DFT results

[r²SCAN] O2 Si1 [P4₁2₁2], low cristobalite, [110] uniaxial tensile loading, transverse and shear stresses relaxed (remark: the structure may change to another form before the highest stress; past the first instability in r2SCAN): volume change at 22.5% tensile strain = 21.9 %, volume change at 25% tensile strain = 22.3 %, volume change at 27.5% tensile strain = 22.9 %, volume change at 30% tensile strain = 23.4 %, volume change at 32.5% tensile strain = 24.1 %, volume change at 35% tensile strain = 24.9 %
[HSE06 on r2SCAN geometries] amorphous indium gallium zinc oxide with an atomic ratio of In:Ga:Zn = 2:1:1, O atom (bonded to 3 In; 3.19 Å from the defect) at interstitial H (charge +1; as a hydroxyl; nearest metals In at 2.5 Å, In at 2.5 Å, Ga at 2.5 Å, Ga at 2.5 Å and In at 2.9 Å) (remark: such values missed their lab check; a learned potential made the glass): C_Q(¹⁷O) = 5.86 MHz
[HSE] near-interfacial V_O in an amorphous ZrO₂/Al₂O₃ bilayer, both layers amorphous, z = 5.4 Å into amorphous ZrO₂, with z = 0 at interface 1 (remark: one site in one model; a metastable level; the glass itself may hold the carrier; a lower structure may be missing; this method missed its lab check): trap energy ET − EV for the +2/+1 transition, with respect to the a-ZrO₂ valence band = 4.22 eV
[DD-r2SCAN] Ca1 F2 [Fm-3m], lanthanum incorporated on the calcium sublattice (LaCa), net magnetization 1 μB (q = 0), 0 μB (q = -1), metastable geometry for q = -1: E(0/1−) - E_VBM = 12.04 eV, E_CBM - E(0/1−) = 0.72 eV